DFT results

Formula	Symmetry	Functional	Remark	Bulk/shear modulus ratio	Speed of longitudinal sound waves [km s⁻¹]	Shear sound velocity [km s⁻¹]	Average sound velocity [km s⁻¹]	Θ_D [K]	Amorphous limit of the lattice thermal conductivity [W/mK]
NaTbO2	I41/amd, tetragonal	r2SCAN	-	1.72	5.42	3.10	3.45	428	1.1
MgWO3(TeO3)	R3	r2SCAN+rVV10	-	1.43	3.98	2.39	2.64	328	0.85
Ba2Au3Ga	Pmm2, orthorhombic	r2SCAN	metallic, and in good metals electrons carry most of the heat	2.83	2.81	1.37	1.54	151	0.33
HfGeCl6	P-31c, trigonal	r2SCAN+rVV10	-	2.07	2.70	1.46	1.63	162	0.35
La3BiN	Pm-3m	r2SCAN+rVV10	metallic, and in good metals electrons carry most of the heat	1.84	4.07	2.29	2.55	254	0.54
SrPt2CuSi2	P-3m1, trigonal	r2SCAN	metallic, and in good metals electrons carry most of the heat	3.19	4.17	1.96	2.21	250	0.65
Sr2Rh3PdSn4	P-4m2, tetragonal	r2SCAN	metallic, and in good metals electrons carry most of the heat	5.56	3.87	1.47	1.67	176	0.48
Pd4Cu4Au	I4/mmm	r2SCAN	metallic, and in good metals electrons carry most of the heat	3.36	4.51	2.08	2.35	291	0.84
Ag5SF2	Cm, monoclinic	r2SCAN	metallic, and in good metals electrons carry most of the heat	5.13	3.45	1.36	1.54	180	0.53
Ba2CuSb2	C2/m, monoclinic	r2SCAN+rVV10	-	1.62	3.59	2.09	2.32	216	0.42
Ba3Hf2TiO9	P-3m1, trigonal	r2SCAN	-	1.57	6.48	3.80	4.22	522	1.4
Bi3O3S	R-3	r2SCAN	metallic, and in good metals electrons carry most of the heat	1.16	2.77	1.75	1.93	211	0.47
K3Ti(O2)2F3	Cmcm, orthorhombic	r2SCAN	-	2.08	4.84	2.62	2.92	350	0.91
Sr2ZnBi2	Ibam, orthorhombic	r2SCAN+rVV10	-	1.83	3.11	1.75	1.95	181	0.36
potassium hexafluoroniobate(V) (KNbF6)	P42/mcm, tetragonal	r2SCAN	-	5.91	2.97	1.10	1.25	146	0.44
LiEuTiO4	Pbcm	r2SCAN	-	2.22	5.81	3.08	3.45	452	1.3